First-principles data

crystal	system	method	remark	quadrupole coupling C_Q of ¹¹⁵In [MHz]
amorphous-phase InGaZnO4	In atom (bonded to 5 O at 2.04 to 2.60 Å), undefected host, quenched structure no. 7	r2SCAN with semicore states	such values missed their lab check, which had only other elements; a learned potential made the glass	-323